Simulation summary

ScBS$_3$(100) (space group I$\bar{4}$m2), 3.4 Å slab; PBEsol; surface formation energy 0.5 J m-2
Sc$_2$VN$_3$(10$\bar{1}$0) (space group P$\bar{3}$m1), 10.5 Å slab; LDA; surface formation energy 2.9 J m-2
Y2Ni2Al (space group Immm), (100) surface, 6.2 Å film; PBEsol; surface formation energy 1.5 J m-2
hexagonal Pd2Ge (space group P-62m), (10-10) surface, 11.5 Å film; LDA; surface formation energy 1.7 J m-2
Cu2O (space group Pn-3m), (111) surface, 9.8 Å film; vdW-DF-C09 (remark: doubtful: it includes the strain energy of another functional's geometry); surface formation energy 1.2 J m-2
ordered NiGe$_{0.5}$Si$_{0.5}$(010) (space group Pmc2$_1$), 17.2 Å slab; LDA (remark: doubtful: it includes the strain energy of another functional's geometry); surface formation energy 2.3 J m-2
PdPtSi$_2$(100) (space group Pmn2$_1$), 5.4 Å slab; r²SCAN (remark: doubtful: it includes the strain energy of another functional's geometry); surface formation energy 1.5 J m-2
Co3Pd (space group Pmmm), (110) surface, 4.1 Å film; PBE (remark: doubtful: it includes the strain energy of another functional's geometry); surface formation energy 1.9 J m-2
NaZnAs(100) (space group P4/nmm), 6.2 Å slab; vdW-DF-cx (remark: doubtful: it includes the strain energy of another functional's geometry); surface formation energy 0.8 J m-2
FeNiB$_2$(100) (space group I$\bar{4}$m2), 4.4 Å slab; SevenNet-0 (machine-learned potential); surface formation energy 2.3 J m-2
TaInS$_2$(11$\bar{2}$0) (space group P$\bar{6}$m2), 6.6 Å slab; PBE (remark: doubtful: it includes the strain energy of another functional's geometry); surface formation energy 1.1 J m-2
ordered Zr$_{0.25}$Ti$_{0.75}$N(010) (space group C2/m), 6.1 Å slab; PBEsol; surface formation energy 2.9 J m-2
PdNiSi2 (space group Pmn21), (100) surface, 10.2 Å film; PET-OMat-S (machine-learned potential); surface formation energy 1.3 J m-2
hexagonal La2O3 (space group P-3m1), (11-20) surface, 5.9 Å film; PBEsol; surface formation energy 1.2 J m-2
zinc telluride(110), 8.7 Å slab; bond-order (force field); surface formation energy 0.7 J m-2; vs experiment: surface energy 0.56 J/m² ((110) face, fracture energy, fracture experiments)
ordered GaAs$_{0.4}$Sb$_{0.6}$(11$\bar{2}$0) (space group R3m), 8.5 Å slab; r2SCAN+rVV10 (remark: doubtful: it includes the strain energy of another functional's geometry); surface formation energy 0.7 J m-2